Calculated properties

gaseous CoBr3, name: cobalt tribromide | r2SCAN-D4//ωB97X-D3(BJ) (remark: not checked against measurements; this method's vertical and adiabatic electronic energies are in an impossible order, so at least one is poor) | ionization energy without geometry relaxation: 10.08 eV | adiabatic ionization energy (rearranged cation): 10.41 eV
gaseous SbCl3(NMe3), name: trichloro(trimethylamine)antimony | r2SCAN-D4//ωB97X-D3(BJ) (remark: not checked against measurements) | ionization energy without geometry relaxation: 8.71 eV | IE_ad (cation made up of loosely associated fragments): 7.57 eV | EA (adiabatic): 1.61 eV | VDE (anion): 3.25 eV
gaseous As(NH2)(OtBu)2, name: aminobis(tert-butoxy)arsine | ωB97M-V//ωB97X-D3(BJ) (remark: not checked against measurements) | ionization energy without geometry relaxation: 8.77 eV | adiabatic ionization energy (AIE): 8.16 eV
gaseous 1,2,4,5-C6H2F4, name: 1,2,4,5-tetrafluorobenzene | CCSD(T)//ωB97X-D3(BJ) | ionization energy without geometry relaxation: 9.69 eV | adiabatic ionization energy (AIE): 9.33 eV
gaseous Sc(OAc)3, name: tris(acetato)scandium | ωB97M-V//ωB97X-D3(BJ) (remark: not checked against measurements) | ionization energy without geometry relaxation: 10.84 eV | adiabatic ionization energy (rearranged cation): 9.67 eV
gaseous Zr(vinyl)(NMe2)3, name: tris(dimethylamido)(vinyl)zirconium | ωB97M-V//ωB97X-D3(BJ) (remark: not checked against measurements) | ionization energy without geometry relaxation: 7.89 eV | adiabatic ionization energy (rearranged cation): 6.96 eV
gaseous Nb(iPr)F4, name: tetrafluoro(isopropyl)niobium | PBE0-D3(BJ)//ωB97X-D3(BJ) (remark: not checked against measurements) | ionization energy without geometry relaxation: 10.08 eV | adiabatic ionization energy (AIE): 8.85 eV | electron affinity at the fixed neutral geometry: 0.93 eV | EA (adiabatic): 1.51 eV | VDE (anion): 2.07 eV
gaseous LaCp2(SH), name: bis(cyclopentadienyl)(sulfanyl)lanthanum | r2SCAN-D4//ωB97X-D3(BJ) (remark: not checked against measurements) | ionization energy without geometry relaxation: 7.76 eV | adiabatic ionization energy (AIE): 7.50 eV | electron affinity at the fixed neutral geometry: 0.58 eV | EA (adiabatic): 0.71 eV | VDE (anion): 0.71 eV
gaseous Y(iPr)Cl2, name: dichloro(isopropyl)yttrium | B2GP-PLYP-D3(BJ)//ωB97X-D3(BJ) (remark: not checked against measurements) | ionization energy without geometry relaxation: 8.42 eV | adiabatic ionization energy (AIE): 7.58 eV | electron affinity at the fixed neutral geometry: 0.84 eV | EA (adiabatic): 1.05 eV | VDE (anion): 1.18 eV
gaseous As(iPr)3, name: triisopropylarsine | ωB97M-V//ωB97X-D3(BJ) | ionization energy without geometry relaxation: 7.95 eV | adiabatic ionization energy (AIE): 7.37 eV
gaseous S(OiPr)2, name: diisopropoxosulfur | PBE0-D3(BJ)//ωB97X-D3(BJ) (remark: not checked against measurements) | ionization energy without geometry relaxation: 8.18 eV | adiabatic ionization energy (AIE): 7.50 eV | EA (adiabatic): 0.22 eV | VDE (anion): 2.52 eV
gaseous CrCpF, name: (cyclopentadienyl)fluorochromium | ωB97M-V//ωB97X-D3(BJ) (remark: not checked against measurements) | ionization energy without geometry relaxation: 7.36 eV | adiabatic ionization energy (AIE): 7.11 eV | electron affinity at the fixed neutral geometry: 0.41 eV | EA (adiabatic): 0.81 eV | VDE (anion): 1.38 eV
gaseous Sc(OH)(OEt)2, name: diethoxo(hydroxo)scandium | CCSD(T)//ωB97X-D3(BJ) (remark: not checked against measurements) | ionization energy without geometry relaxation: 9.65 eV | adiabatic ionization energy (AIE): 9.02 eV | EA (adiabatic): 0.28 eV | VDE (anion): 0.60 eV
gaseous Mo(vtms)(CO)5, name: pentacarbonyl(vinyltrimethylsilane)molybdenum | ωB97M-V//ωB97X-D3(BJ) (remark: not checked against measurements) | ionization energy without geometry relaxation: 7.65 eV | EA_ad (anion is a loosely bound fragment complex): 0.72 eV | E(neutral) − E(anion) at the optimised anion geometry (weakly bound fragments): 1.99 eV
gaseous ScEt2(NH2), name: amidodiethylscandium | B2GP-PLYP-D3(BJ)//ωB97X-D3(BJ) (remark: not checked against measurements) | ionization energy without geometry relaxation: 7.88 eV | adiabatic ionization energy (AIE): 7.20 eV | adiabatic electron affinity including structural rearrangement of the anion: 0.29 eV | vertical detachment energy of the rearranged anion: 0.63 eV
gaseous TaF5(AsH3), name: (arsine)pentafluorotantalum | CCSD(T)//ωB97X-D3(BJ) (remark: not checked against measurements) | ionization energy without geometry relaxation: 11.82 eV | IE_ad (cation made up of loosely associated fragments): 9.66 eV | electron affinity at the fixed neutral geometry: 0.08 eV | EA (adiabatic): 0.83 eV | VDE (anion): 1.61 eV
gaseous TeCl(NEt2), name: chloro(diethylamido)tellurium | r2SCAN-D4//ωB97X-D3(BJ) (remark: not checked against measurements) | ionization energy without geometry relaxation: 7.87 eV | electron affinity at the fixed neutral geometry: 0.27 eV | EA (adiabatic): 1.62 eV | VDE (anion): 2.64 eV
gaseous Cu(nacnac)(NCMe), name: (acetonitrile)(N,N'-dimethyl-2,4-pentanediiminato)copper | r2SCAN-D4//ωB97X-D3(BJ) (remark: not checked against measurements) | ionization energy without geometry relaxation: 6.41 eV | adiabatic ionization energy (rearranged cation): 6.08 eV
gaseous VCl3(NEt2), name: trichloro(diethylamido)vanadium | r2SCAN-D4//ωB97X-D3(BJ) (remark: not checked against measurements) | ionization energy without geometry relaxation: 7.86 eV | electron affinity at the fixed neutral geometry: 1.92 eV | EA (adiabatic): 2.45 eV | VDE (anion): 2.74 eV
gaseous Te(NH2)(OtBu), name: amido(tert-butoxo)tellurium | ωB97M-V//ωB97X-D3(BJ) (remark: not checked against measurements) | ionization energy without geometry relaxation: 8.00 eV | adiabatic ionization energy (AIE): 7.60 eV | EA (adiabatic): 0.64 eV
gaseous Pt(CO)3(CNMe), name: tricarbonyl(methyl isocyanide)platinum | r2SCAN-D4//ωB97X-D3(BJ) (remark: not checked against measurements) | ionization energy without geometry relaxation: 8.37 eV | adiabatic ionization energy (AIE): 7.48 eV | EA_ad (anion is a loosely bound fragment complex): 1.07 eV | E(neutral) − E(anion) at the optimised anion geometry (weakly bound fragments): 2.04 eV
gaseous RuH(iPr-amd)(CO)2, name: dicarbonyl(N,N'-diisopropylacetamidinato)hydridoruthenium | PBE0-D3(BJ)//ωB97X-D3(BJ) (remark: not checked against measurements) | ionization energy without geometry relaxation: 7.17 eV | adiabatic ionization energy (AIE): 6.93 eV | electron affinity at the fixed neutral geometry: 0.58 eV | EA (adiabatic): 0.88 eV | VDE (anion): 1.62 eV
gaseous ZrH(iPr)3, name: hydridotriisopropylzirconium | B2GP-PLYP-D3(BJ)//ωB97X-D3(BJ) (remark: not checked against measurements) | ionization energy without geometry relaxation: 7.77 eV | adiabatic ionization energy (rearranged cation): 6.90 eV | adiabatic electron affinity including structural rearrangement of the anion: 0.09 eV | vertical detachment energy of the rearranged anion: 0.37 eV
gaseous MoCl3(NMe2), name: trichloro(dimethylamido)molybdenum | CCSD(T)//ωB97X-D3(BJ) (remark: not checked against measurements) | ionization energy without geometry relaxation: 7.72 eV | adiabatic ionization energy (AIE): 7.45 eV | electron affinity at the fixed neutral geometry: 1.30 eV | EA (adiabatic): 2.19 eV | VDE (anion): 2.99 eV
gaseous IrCp(NCMe), name: (acetonitrile)(cyclopentadienyl)iridium | PBE0-D3(BJ)//ωB97X-D3(BJ) (remark: not checked against measurements) | ionization energy without geometry relaxation: 7.62 eV | adiabatic ionization energy (rearranged cation): 6.88 eV | electron affinity at the fixed neutral geometry: 0.22 eV | VDE (anion): 0.83 eV
gaseous NbF5(SMe2), name: (dimethyl sulfide)pentafluoroniobium | B2GP-PLYP-D3(BJ)//ωB97X-D3(BJ) (remark: not checked against measurements) | ionization energy without geometry relaxation: 10.40 eV | IE_ad (cation made up of loosely associated fragments): 9.15 eV | electron affinity at the fixed neutral geometry: 0.70 eV | EA (adiabatic): 1.48 eV | VDE (anion): 2.05 eV
gaseous RhI3, name: rhodium triiodide | r2SCAN-D4//ωB97X-D3(BJ) (remark: not checked against measurements; a ground state's spin is unsure; this method's vertical and adiabatic electronic energies are in an impossible order, so at least one is poor) | ionization energy without geometry relaxation: 8.29 eV | adiabatic ionization energy (rearranged cation): 8.85 eV
gaseous WF5(NiPr2), name: (diisopropylamido)pentafluorotungsten | ωB97M-V//ωB97X-D3(BJ) (remark: not checked against measurements) | ionization energy without geometry relaxation: 9.76 eV | electron affinity at the fixed neutral geometry: 2.28 eV | EA (adiabatic): 2.70 eV | VDE (anion): 3.15 eV
gaseous TaO(OH)(OtBu)2, name: bis(tert-butoxo)(hydroxo)oxotantalum | PBE0-D3(BJ)//ωB97X-D3(BJ) (remark: not checked against measurements) | ionization energy without geometry relaxation: 9.49 eV | adiabatic ionization energy (AIE): 9.03 eV